Simulation summary

Formula & Space group & System & Functional & Remark & Result & observed \\
\hline
the reaction HCOOH* → CHOH* + O* on Ru(0001) precovered with 2.5 acac per nm² & - & 1.59 nm² cell, acac: acetylacetonate & rev-vdW-DF2 & - & d$_{TS}$(O-C), breaking bond 1.79 Å; magnitude of the imaginary frequency at the transition state in the rigid-slab approximation 253 cm^-1; q$_{Bader}$(ads) at the TS -0.55 e; zero-point energy correction to the forward activation energy -0.04 eV & - \\
α-Al$_{2}$O$_{3}$ & - & Cl–Zr defect pair (Cl$_{\mathrm{O}}$–Zr$_{\mathrm{Al}}$), charge +1, spin 1/2, about C1 symmetry, nucleus: Cl with 3 Al at 2.13 to 2.27 Å and 1 Zr at 2.39 Å, part of the defect, 2.39 Å from the atom with the most spin & r²SCAN on HSE06 geometries & the isotropic part lacks core polarization; in a test radical the isotropic part was over 25% off the all-electron value & isotropic hyperfine parameter A$_{iso}$ of chlorine-35 0.39 MHz; anisotropic ³⁵Cl hyperfine parameter b (A∥ = a + 2b) 1.00 MHz & - \\
hydroxylated α-cristobalite SiO$_{2}$(101) (single silanols, 4.9 OH/nm²) & - & gain peak (mostly the O-H stretch of hydrogen-bonded OH bonded to Si; the lower in wavenumber of 2 such) in the infrared difference spectrum (after less before, reacting groups only, field normal to the surface, 20 cm-1 line width) of the step O-SiMe3* + Sn(NMe2)4 → O-Sn(NMe2)3* + SiMe3(NMe2) (earlier: SiMe3(NMe2) binds at O-H and loses NMe2 as HNMe2), A$_{cell}$ = 1.6 nm² & r²SCAN+rVV10 & such values missed their lab check in r2SCAN+rVV10; the product may have lower forms & harmonic vibrational wavenumber ν̃ 2909 cm^-1 & - \\
LaAlO$_{3}$ glass & - & reaction Al-O + HCl → Al-Cl + H-O of one molecule with one Al-O bond, product, at a typical 1.73 Å Al–O bond, attacked Al bonded to 4 O, leaving O to 2 Al and 2 La at 84°, 118° and 131° to the bond & r²SCAN+rVV10 & a learned potential made the glass; other bonds change too; the molecule falls apart with no barrier; the attacked bond doesn't fully break & Bader charge on the attacked Al atom 2.47 e; Bader effective charge of the departing O atom -1.52 e; Bader charge of the chlorine from the molecule -0.82 e; Bader charge of the transferred hydrogen 0.63 e & - \\
H–I bond cleavage (HI* → H* + I*) on the F-covered (14.5 atoms/nm²) Si termination of tetragonal WSi$_{2}$(112) & - & lateral cell area: 1.24 nm² & harmonic transition-state theory on rev-vdW-DF2 & this method missed its lab check on clean surfaces' barriers; the surface itself rearranges; the layer rearranges into a lower form than its reference; the layer has a lower arrangement that the search missed; counts from the reactant's rearranged layer; the top may be too high, as its layer is in a higher form than the reactant's; may include a further rebuilding of the surface & log10 of the forward rate coefficient in s⁻¹ at 200 °C 5.6; log10 of the forward rate coefficient in s⁻¹ at 300 °C 6.7; log10 of the forward rate coefficient in s⁻¹ at 400 °C 7.4 & - \\
Os & P6$_{3}$/mmc & - & RPBE & - & unit cell dimension a 2.765 Å; lattice constant c 4.361 Å & a = 2.735, c = 4.318 Å (hcp) \\
2H-MoS$_{2}$ & - & C–vacancy defect pair (C$_{\mathrm{S}}$–v$_{\mathrm{S}}$), 2H polytype, at the measured lattice, charge -1, Cs but nearly C3v symmetry, local vibrational mode: the highest of 3 & DFT (PBEsol) & - & ω$_{harm}$ 718 cm^-1 & - \\
δ-ZnCl$_{2}$(100) surface & - & reaction Zn* + 2 Cl* + PEt3(g) → Zn vacancy + ZnCl2(PEt3)(g) at a top Zn atom (originally bonded to 4 Cl), A = 1.82 nm² per surface cell & HSE06-D3(BJ)//r²SCAN+rVV10 & not checked against measurements & overall reaction energy per atom removed 1.34 eV & - \\
interstitial fluorine just below the titanium (0001) surface & - & F areal density 1.9 nm⁻², energetically preferred site between 2.15 and 4.3 Å deep & rev-vdW-DF2 & magnetic, but relaxed without spin & Δz of F from the topmost clean-surface atoms (positive outward) -3.32 Å; distance between F and the closest Ti atom 2.16 Å; F Bader charge -0.91 e & - \\
wurtzite AlN with Be on 25% of the cation sites and Ge on 25% of the cation sites & - & stress-free, one quasi-random Al24Be12Ge12N48 cell, uniform polarization reversal through the layered hexagonal structure & r²SCAN+rVV10 & - & V/N$_{cation}$ at the transition state 19.16 Å^3; c/a at the transition state 1.387; calculated band gap E$_{g}$ (at the transition state) 1.5 eV & - \\
the reaction hfac* + HCOOH* → Hhfac* + HCOO* on Ir(100) & - & Hhfac: hexafluoroacetylacetone (enol), hfac: hexafluoroacetylacetonate & rev-vdW-DF2 & - & d$_{TS}$(O-H), breaking bond 1.23 Å; forming O-H bond distance at the TS 1.20 Å; magnitude of the imaginary frequency at the transition state in the rigid-slab approximation 856 cm^-1; q$_{Bader}$(ads) at the TS -1.19 e; zero-point energy correction to the forward activation energy -0.10 eV & - \\
c-In$_{2}$O$_{3}$ & - & Fe-for-In substitution (Fe$_{\mathrm{In}}$), site In (S$_{6}$), q = +1, 4 unpaired electrons, free-carrier scattering off, N$_{def}$ = 1×10²⁰/cm³ & HSE06 (partly with r²SCAN force constants) + T-matrix and Boltzmann transport & the same calculation in r2SCAN missed its lab check on dopants that give free carriers; the defect's scattering is probably a little low; leaves out scattering by the defect's spin or reorientation; the change in the bonds probably reaches beyond the atoms calculated & lattice thermal conductivity κ$_{L}$ at 300 K including only the force-constant perturbation of the defect 11.8 W m⁻¹ K⁻¹ & - \\
hydroxylated h-La$_{2}$O$_{3}$(0001) with 10.0 OH nm⁻² & - & Hf atom (bonded to 4 Cl, and to 2 O of the surface) of intact adsorbed HfCl4, θ = 0.83 nm⁻² & r²SCAN on r²SCAN+rVV10 geometries & one of several forms of this termination; the surface is metastable, as it has a lower form; a bond of the surface opens & ground-state QTAIM charge of Hf 2.48 e & - \\
zinc-blende BP & F-43m & Re on B's site, with the pure elements as reservoirs & rev-vdW-DF2 with HSE06 band edges & not checked against measurements & E$_{form}$ (E$_{F}$ at midgap) 4.35 eV; preferred defect charge q with the electron chemical potential at mid-gap 0.00 e & - \\
protolytic elimination of HF from Nb(NH$_{2}$)$_{2}$F$_{3}$ + NH$_{3}$ to form Nb(NH$_{2}$)$_{3}$F$_{2}$ in the gas phase & - & - & ωB97X-D3(BJ) & - & interatomic distance R(Nb-N) of the newly created bond in the first product 1.98 Å; Mayer bond order of the first product's new niobium–nitrogen bond 1.06; charge on Nb in the first product from Hirshfeld population analysis 0.96 e; newly formed H–F bond distance in product 2 0.93 Å; Mayer bond order of the new H-F bond in the second product 0.97 & - \\
bare monoclinic ZrO2(-111) & - & ordered monolayer of the phosphonic acid C7H9O3P (R-PO(OH)2 → RPO3H* + H*, R = benzyl, H* on a surface anion), 4.51 molecules per nm², 2 per cell & rev-vdW-DF2 & a proton has passed between the heads, so the equation gives their average form & mean molecule–substrate bond count 1.5 per molecule; mean bonding distance between oxygen in the molecule and zirconium in the surface 2.21 Å & - \\